When a hexagonal LaGa$_{2}$ (0001)/cubic BaF$_{2}$ (111) stack, fit 2 is calculated with r²SCAN+rVV10, the shortest interatomic distance across the interface is 2.36 Å and the interfacial dipole is 2.27 eV.

When a cubic Fe (110)/cubic MgS (100) stack, fit 2 is calculated with r²SCAN+rVV10, the shortest interatomic distance across the interface is 2.50 Å and the interfacial dipole is 1.93 eV.

When a face-centered cubic Pt (110)/cubic Ge (111) stack, fit 4 is calculated with r²SCAN+rVV10, the shortest interatomic distance across the interface is 2.34 Å and the interfacial dipole is 0.596 eV.

When Fm-3m Ag(100) on I41/amd HfSiO4(110) is calculated with r²SCAN+rVV10, the shortest interatomic distance across the interface is 2.38 Å and the interfacial dipole is 0.0442 eV.

We ran r²SCAN+rVV10 on a cubic BaO (100)/cubic Si (100) stack and found that its shortest interatomic distance across the interface is 1.76 Å and its interfacial dipole is -4.10 eV.

When a trigonal Sb$_{2}$Te (0001)/rhombohedral NaBiO$_{3}$ (0001) stack is calculated with r²SCAN+rVV10, the shortest interatomic distance across the interface is 3.16 Å and the interfacial dipole is 0.0673 eV.

We ran r²SCAN+rVV10 on an orthorhombic YGe (001)/hexagonal AlN (10$\bar{1}$0) stack and found that its shortest interatomic distance across the interface is 2.25 Å and its interfacial dipole is -0.452 eV.

When a rhombohedral Bi (01$\bar{1}$2)/hexagonal AlN (10$\bar{1}$0) stack is calculated with r²SCAN+rVV10, the shortest interatomic distance across the interface is 2.61 Å and the interfacial dipole is -0.266 eV.

When Fm-3m Pt(100) on I4/mmm Ba2SnO4(001) is calculated with r²SCAN+rVV10, the shortest interatomic distance across the interface is 2.17 Å and the interfacial dipole is 3.71 eV.

When a hexagonal WN (10$\bar{1}$2)/cubic Ge (100) stack is calculated with r²SCAN+rVV10, the shortest interatomic distance across the interface is 2.47 Å and the interfacial dipole is -0.00177 eV.

We ran r²SCAN+rVV10 on an antifluorite Rh$_{2}$P (100)/cubic CdSe (100) stack and found that its shortest interatomic distance across the interface is 2.39 Å and its interfacial dipole is 0.566 eV.

We ran r²SCAN+rVV10 on a body-centered cubic Li (100)/trigonal Mg$_{3}$Sb$_{2}$ (10$\bar{1}$1) stack and found that its shortest interatomic distance across the interface is 2.69 Å and its interfacial dipole is -0.00948 eV.